| Formula | Space group | System | Method | Remark | Magnetization M [μ_B/atom] |
|---|---|---|---|---|---|
| orthorhombic MnCoPd2 | Pmmm, no. 47 | +2.4% equibiaxial strain in (100), other strain components zero | PBE | - | 1.62 |
| orthorhombic Sr2Mn2O5 | Pbam, no. 55 | - | r2SCAN | - | 0.89 |
| rhombohedral NaVSe2 | R-3m, no. 166 | - | r2SCAN | - | 0.50 |
| VAlO3 | R-3 | -1.5% biaxial strain in the (0001) plane | PBEsol | - | 0.40 |
| Mn6RuPtC2 | P4/mmm | on the lattice of Mn6RuPtN2 | WC | doubtful | 0.80 |
| cubic Fe2Co21B6 | Fm-3m, no. 225 | - | PBEsol | - | 1.01 |
| orthorhombic Ba2La2V4O11 | Cmmm, no. 65 | - | PBE+U | - | 0.00 |
| trigonal Tl4VSnF12 | P-3m1, no. 164 | - | LDA | - | 0.06 |
| orthorhombic TiCu | Pmma, no. 51 | - | PBEsol | - | 0.00 |
| tetragonal Mn6CuAlC2 | P4/mmm, no. 123 | - | PBE | - | 1.03 |
| rhombohedral CdCoC2O6 | R-3, no. 148 | - | r2SCAN | - | 0.30 |
| rutile-type cobalt(II) fluoride | - | - | PBEsol | - | 0.00 |
| Li3VF6 | R-3 | - | PBE | - | 0.20 |
| CrGe9O20 | C2/m | - | r2SCAN | - | 0.07 |
| CrS2 | P-3m1 | - | PBE | - | 0.71 |
| trigonal Hf2CrN3 | P-3m1, no. 164 | - | PBEsol | not the ground state | 0.32 |
| orthorhombic SrCoGa | Pbcm, no. 57 | - | PBE | - | 0.03 |
| monoclinic Zn2Cr2MnO8 | P2_1/c, no. 14 | - | r2SCAN | - | 0.54 |
| tetragonal BaFe2SnO6 | P4/mmm, no. 123 | 1.5 GPa | PBE | - | 0.69 |
| Ce3In | Pm-3m | - | PBE | - | 0.50 |
| trigonal LaCeCu2Sn2 | P-3m1, no. 164 | -1.5% equibiaxial strain in (11-20) | PBE | - | 0.15 |
| monoclinic Pb2NiV2O8 | P2_1/m, no. 11 | - | PBE+U | - | 0.00 |
| σ-nickel pyrophosphate | P2_1/c, no. 14 | - | HSEsol | not the ground state | 0.36 |
| rhombohedral Cr2SbFeO6 | R3, no. 146 | - | PBE+U | - | 0.91 |